{"compound": "bare (110) face of tungsten", "system": "MoF6 adsorbed on a full inhibitor layer of (dimethylamino)trimethylsilane (bound by SiMe3(NMe2) → SiC5H14N* + ½ H2; 2.0 per nm²), 1.48 nm² cell", "method": "r²SCAN+rVV10", "shortest F–W distance between the molecule and the surface (F in the molecule, W in the surface) [Å]": 2.07, "height of the precursor's Mo relative to the undisturbed layer's topmost non-H atom [Å]": -0.6, "net Bader charge on the adsorbed molecule [e]": -1.55}
{"compound": "amorphous SiO₂ film surface with an areal OH density of 4.1/nm²", "system": "reaction O-H* + Mo(MeCp)(CO)2(NO) → O-Mo(CO)2(NO)* + MeCpH (Mo(MeCp)(CO)2(NO) = dicarbonyl(methylcyclopentadienyl)(nitrosyl)molybdenum) at a full inhibitor layer of acetic acid (bound by AcOH + OH* → C2H3O2* + H2O; 3.4 per nm²), 1.45 nm² cell, gas at 10 Pa", "method": "transition-state theory on optB88-vdW//r²SCAN+rVV10", "remark": "not checked against measurements; one patch of a glass that a learned potential made; the slab has a lower form; with estimated vibrations", "log10 of the first-order rate constant for reaction of the adsorbed species, in s⁻¹, at 250 °C": -11.1}
{"compound": "bare (0001) face of ruthenium", "system": "reaction CoCp2 → C10H9Co* + H* (by C-H scission; CoCp2 = bis(cyclopentadienyl)cobalt) at a full inhibitor layer of aniline (bound by aniline → C6H6N* + ½ H2; 1.9 per nm²), less one molecule per cell,, 1.57 nm² cell", "method": "rev-vdW-DF2//r²SCAN+rVV10", "remark": "not checked against measurements", "ETS relative to the separated reactants [eV]": -1.07, "surface reaction barrier starting from the adsorbed state [eV]": 0.24, "TS energy on the inhibited surface relative to that on the uninhibited surface, each at its best site [eV]": 0.37, "adsorbed-product state energy with respect to the isolated reactants [eV]": -1.99}
{"compound": "bare Ir(111)", "system": "reaction Ru(tmm)(CO)3 → C7H5O3Ru* + H* (by C-H scission; Ru(tmm)(CO)3 = tricarbonyl(trimethylenemethane)ruthenium) at a full inhibitor layer of (dimethylamino)trimethylsilane (bound by SiMe3(NMe2) → SiC5H14N* + ½ H2; 1.9 per nm²), less one molecule per cell,, 1.59 nm² cell, gas at 10 Pa", "method": "transition-state theory on optB88-vdW//r²SCAN+rVV10", "remark": "not checked against measurements; other bonds change too; with estimated vibrations", "log10(net TOF / s⁻¹) at 150 °C, without competing reactions": 4.2, "log10(net TOF / s⁻¹) at 250 °C, without competing reactions": 4.2, "log10(net TOF / s⁻¹) at 350 °C, without competing reactions": 4.1}
{"compound": "amorphous HfO₂ film surface with an areal OH density of 6.7/nm²", "system": "reaction Si2H6 → SiH3* + SiH3*, 1.19 nm² cell, gas at 10 Pa", "method": "transition-state theory on r²SCAN+rVV10", "remark": "this method missed its lab check on sticking probabilities; one patch of a glass that a learned potential made; other bonds change too; the product can fall back, so it assumes a further step that takes 1 s; with estimated vibrations", "log10(net TOF / s⁻¹) at 150 °C, without competing reactions": -7.0, "log10(net TOF / s⁻¹) at 250 °C, without competing reactions": -8.3, "log10(net TOF / s⁻¹) at 350 °C, without competing reactions": -9.1, "log10(net TOF / s⁻¹) at 450 °C, without competing reactions": -9.7}
{"compound": "TiN (100), bare", "system": "reaction [C2H5S]* + MoCl5 → Cl* + [C2H5S]MoCl4* at a full inhibitor layer of diethyl sulfide (bound by Et2S → C2H5S* + C2H5*; 2.2 per nm²), 1.78 nm² cell, gas at 10 Pa", "method": "transition-state theory on optB88-vdW//r²SCAN+rVV10", "remark": "not checked against measurements; from a constrained structure, not a true saddle; in the adsorbed product the ligand only bridges to the surface; no saddle was found; other bonds change too; the product can fall back, so it assumes a further step that takes 1 s; the separated products may be too high; with estimated vibrations", "log10(net TOF / s⁻¹) at 250 °C, without competing reactions": -1.1, "log10(net TOF / s⁻¹) at 400 °C, without competing reactions": -0.9, "log10(net TOF / s⁻¹) at 550 °C, without competing reactions": -0.7}
{"compound": "bare Cu(111)", "system": "reaction [C4H9S]* + TiBr4 → Br* + [C4H9S]TiBr3 at a full inhibitor layer of butanethiol (bound by BuSH → C4H9S* + ½ H2; 6.1 per nm²), 1.48 nm² cell, gas at 10 Pa", "method": "transition-state theory on r²SCAN+rVV10", "remark": "not checked against measurements; an inhibitor lifts off the surface, over an unknown barrier; from a constrained structure, not a true saddle; includes a rearrangement of the surface; the top may be a constrained point on the way into the layer; with estimated vibrations", "log10 of the attempt frequency for reaction from the adsorbed state in s⁻¹ at 400 °C": 12.7, "log10 of the first-order rate constant for reaction of the adsorbed species, in s⁻¹, at 400 °C": -12.3}
{"compound": "bare (110) face of molybdenum", "system": "reaction HfCp2Me2 → C12H15Hf* + H* (by C-H scission; HfCp2Me2 = bis(cyclopentadienyl)dimethylhafnium), 1.12 nm² cell", "method": "rev-vdW-DF2//r²SCAN+rVV10", "remark": "r2SCAN+rVV10 missed its lab check on barriers; a lower path may exist; other bonds change too; the saddle may be that of another motion", "ETS relative to the separated reactants [eV]": -0.87}
{"compound": "amorphous WO₃ slab with a surface OH density of 4.1 per nm², modeling the native oxide on tungsten", "system": "reaction C4H10O3P* + H2 → BuPO3H2 + H* at a full inhibitor layer of butylphosphonic acid (bound by BuPO3H2 + OH* → PC4H10O3* + H2O; 1.4 per nm²), 1.46 nm² cell", "method": "r²SCAN+rVV10", "remark": "one patch of a glass that a learned potential made; other bonds change too", "d(H–W) of the new bond in the product [Å]": 1.73}
{"compound": "amorphous MoO₃ with 4.1 OH/nm² (model of the native oxide on Mo)", "system": "tricarbonyl(trimethylenemethane)ruthenium adsorbed on a full inhibitor layer of butanethiol (bound by BuSH + OH* → C4H9S* + H2O; 4.1 per nm²), less one molecule per cell,, 1.46 nm² cell", "method": "optB88-vdW//r²SCAN+rVV10", "remark": "not checked against measurements; one patch of a glass that a learned potential made", "E_ads of the molecule (negative = bound) [eV]": -1.06}
{"compound": "θ-TaN(0001), with a full layer of NH in the places of the next N", "system": "reaction N-H* + MoO2Cl2 → N-MoO2Cl* + HCl, 0.89 nm² cell", "method": "RPBE//r²SCAN+rVV10", "remark": "r2SCAN+rVV10 missed its lab check on barriers; crowded by its periodic images; its electronic state is in doubt; the adsorbed molecule is an ion", "surface reaction barrier starting from the adsorbed state [eV]": 1.82}
{"compound": "Si(100)-(2×1), with one OH and one H on each dimer, and every OH on the same side of the row", "system": "reaction Si-H* + Ru(tmm)(CO)3 → Si-Ru(CO)3(tmm·H)* (Ru(tmm)(CO)3 = tricarbonyl(trimethylenemethane)ruthenium), 1.18 nm² cell", "method": "ωB97M-V//r²SCAN+rVV10", "remark": "not checked against measurements", "adsorbed-product state energy with respect to the isolated reactants [eV]": -0.90}